## Al3Sc in Pm-3m, cubic, randomly distributed substitutional Zn on Al sites, c = 5.8/100 per lattice site, or 8% relative to Al sites only, static ions, directional average
LDA + Kubo-Greenwood on PBEsol geometries results
remark: the extrapolation to zero broadening is over 20% unsure
residual resistivity: 6.1 μΩ cm
residual resistivity per defect concentration: 1.1 μΩ cm per % of sites

## Rh in Fm-3m, cubic, randomly distributed substitutional Hf on Rh sites, concentration of 2.9 per 100 host sites, no thermal vibrations, isotropic average
LDA + Kubo-Greenwood on PBEsol geometries results
residual resistivity: 8.5 μΩ cm
residual resistivity per defect concentration: 2.9 μΩ cm per % of sites

## Ru in P63/mmc, randomly placed Cu atoms on Ru sites, 3.1 per 100 lattice sites, atoms at rest, averaged over directions
LDA + Kubo-Greenwood on PBEsol geometries results
residual resistivity: 13.0 μΩ cm
residual resistivity per defect concentration: 4.2 μΩ cm per % of sites

## CoSi2 in Fm-3m, cubic, randomly distributed substitutional Rh on Co sites, c = 2.9/100 per lattice site, or 9% relative to Co sites only, static ions, directional average
r2SCAN + Kubo-Greenwood on PBEsol geometries results
remark: the extrapolation to zero broadening is over 20% unsure
residual resistivity: 9.2 μΩ cm
residual resistivity per defect concentration: 3.2 μΩ cm per % of sites

## Mo36Si24N40 with an amorphous structure, liquid-quenched, without atomic vibrations
LDA + Kubo-Greenwood on PBEsol geometries results
remark: the same calculation in r2SCAN missed its lab check on glasses; the true value may be far higher, owing to localization; glasses richer in Si come out far too low; quenched so fast that a real film may be bonded otherwise; a learned potential made the glass
residual resistivity: 369 μΩ cm

## Ir in Fm-3m, cubic, randomly distributed substitutional Ti on Ir sites, concentration of 2.9 per 100 host sites, no thermal vibrations, isotropic average
PBEsol + Kubo-Greenwood results
remark: spin-orbit coupling, which is left out, would probably raise it
residual resistivity: 8.2 μΩ cm
residual resistivity per defect concentration: 2.8 μΩ cm per % of sites

## Al2Cu in I4/mcm, tetragonal, randomly distributed substitutional Nb on Al sites, c = 11.9/100 per lattice site, or 18% relative to Al sites only, static ions, directional average
r2SCAN + Kubo-Greenwood on PBEsol geometries results
residual resistivity: 126 μΩ cm
residual resistivity per defect concentration: 11 μΩ cm per % of sites

## amorphous Ta48N12O40, melt-quenched, atoms at rest
LDA + Kubo-Greenwood on PBEsol geometries results
remark: the same calculation in r2SCAN missed its lab check on glasses; the true value may be far higher, owing to localization; not fully relaxed; a learned potential made the glass
residual resistivity: 534 μΩ cm

## Ti45Al30N25 with an amorphous structure, liquid-quenched, without atomic vibrations
LDA + Kubo-Greenwood on PBEsol geometries results
remark: the same calculation in r2SCAN missed its lab check on glasses; a learned potential made the glass
residual resistivity: 210 μΩ cm

## SiZr2 in I4/mcm, tetragonal, randomly distributed Zr vacancies, 6.2 per 100 lattice sites, i.e. 9% of the Zr sublattice, ferromagnetic initialization, static lattice, directionally averaged, two-current model
r2SCAN + Kubo-Greenwood on PBEsol geometries results
remark: spin mixing could raise it; from only one cell; not fully relaxed; this functional tends to overestimate metals' moments; relaxed without spin
residual resistivity: 153 μΩ cm
residual resistivity per defect concentration: 25 μΩ cm per % of sites

## amorphous Ti60Al15C25, melt-quenched, atoms at rest
LDA + Kubo-Greenwood on PBEsol geometries results
remark: the same calculation in r2SCAN missed its lab check on glasses; some light atoms bonded to each other; a learned potential made the glass
residual resistivity: 202 μΩ cm

## SiTi in Pnma, orthorhombic, random distribution of interstitial carbon, concentration of 6.2 per 100 host sites, no thermal vibrations, isotropic average
PBEsol + Kubo-Greenwood results
remark: not checked against measurements; may be somewhat high, as the method gives the perfect crystal a resistivity too; the host has few or slow carriers, so it may be off severalfold; the interstitials may not be on their most stable site
residual resistivity: 130 μΩ cm
residual resistivity per defect concentration: 21 μΩ cm per % of sites

## Al3Ti in I4/mmm, tetragonal, atomic site-swapping disorder, D0_22 structure, long-range order parameter S = 0.75 (S = 1 fully ordered, S = 0 random), ferromagnetic initial moments, static lattice, direction-averaged, two-current model
LDA + Kubo-Greenwood on PBEsol geometries results
remark: not checked against measurements; spin mixing could raise it; relaxed without spin
residual resistivity: 162 μΩ cm

## AlNi in Pm-3m, cubic, randomly distributed substitutional Zn on Al sites, c = 11.8/100 per lattice site, or 24% relative to Al sites only, static ions, directional average
LDA + Kubo-Greenwood on PBEsol geometries results
residual resistivity: 3.2 μΩ cm
residual resistivity per defect concentration: 0.27 μΩ cm per % of sites

## NiSi in Pnma, randomly placed Ru atoms on Ni sites, 12.0 per 100 lattice sites, or 24% of the Ni sites, atoms at rest, averaged over directions
PBEsol + Kubo-Greenwood results
remark: a cell changed shape, which a film might not allow
residual resistivity: 173 μΩ cm
residual resistivity per defect concentration: 14 μΩ cm per % of sites

## Mo36Si24O40 with an amorphous structure, liquid-quenched, without atomic vibrations
LDA + Kubo-Greenwood on PBEsol geometries results
remark: the same calculation in r2SCAN missed its lab check on glasses; the true value may be far higher, owing to localization; glasses richer in Si come out far too low; its elements have begun to separate, so it may depend on the cell's size; a learned potential made the glass
residual resistivity: 536 μΩ cm